full-Heusler Fe₂TiGe; DFT (PBE); volume per atom 12.1 Å³ per atom
hexagonal Al1 C2 Cr4 Ge1 (P6̄m2); r2SCAN meta-GGA; volume per atom 11.9 Å³ per atom